Simulation summary

Zr6MnRu3Al2O2 in R-3m, double counting: fixed, bands: pbesol, kelvin: 600; PBEsol+DMFT at 600 K with a fixed double counting, paramagnetic; theoretical paramagnetic-phase band gap from dynamical mean-field theory: 0.0 eV; DMFT quasiparticle mass enhancement m*/m_b: 1.78; DMFT electronic specific heat coefficient per formula unit: 51.7 mJ/(mol K²); long-time local moment from DMFT: 1.87 μB; DMFT instantaneous local magnetic moment: 2.71 μB